Computed values

At the LAK on r2SCAN geometries level, an O atom (bonded to 2 In and 2 Zn; 2.75 Å from the defect) at interstitial H (charge +1; as a hydroxyl; nearest metals Zn at 2.3 Å, In at 2.5 Å, In at 2.6 Å, Ga at 2.8 Å and Zn at 3.0 Å) in amorphous InGaZnO4 (remark: such values missed their lab check; a learned potential made the glass; the sign means little, as η is near 1) shows a ¹⁷O NMR quadrupolar coupling parameter C_Q of -1.87 MHz. According to HSE06 on r2SCAN geometries, an O atom (bonded to 1 In and 3 Zn; to 1 Ga and 2 Zn without the defect; 2.38 Å from the defect) at interstitial H (charge -1; as a hydroxyl; nearest metals Zn at 2.4 Å, Zn at 2.5 Å, In at 2.7 Å, Zn at 2.8 Å and Zn at 3.3 Å) in amorphous 1:1:2 indium-gallium-zinc oxide (remark: such values missed their lab check; a learned potential made the glass; metals trap two of the electrons, and in HSE06 such forms are almost never as stable as charge +1; includes a lasting rearrangement of the glass) has a ¹⁷O NMR quadrupolar coupling parameter C_Q of 1.70 MHz. According to LAK on r2SCAN geometries, an O atom (bonded to 2 In, 1 Ga and 1 Zn; 3.28 Å from the defect) at an O vacancy (charge +2; the missing O was bonded to 2 In and 2 Ga; nearest metals In at 2.2 Å, Ga at 2.2 Å, Ga at 2.3 Å, In at 2.4 Å and In at 3.0 Å) in amorphous In-Ga-Zn oxide (In:Ga:Zn = 3:2:1) (remark: such values missed their lab check; a learned potential made the glass; includes a lasting rearrangement of the glass; the sign means little, as η is near 1) has a ¹⁷O NMR quadrupolar coupling parameter C_Q of -2.21 MHz. According to LAK on r2SCAN geometries, an O atom (bonded to 4 Zn; 3.45 Å from the defect) at an O vacancy (charge 0; the missing O was bonded to 4 Zn; nearest metals Zn at 1.5 Å, Zn at 1.9 Å, Zn at 2.2 Å, Zn at 2.3 Å and Zn at 3.3 Å) in amorphous oxide of In and Zn in the atomic ratio 1:3 (remark: such values missed their lab check; a learned potential made the glass; includes a lasting rearrangement of the glass) has a ¹⁷O NMR quadrupolar coupling parameter C_Q of 1.90 MHz.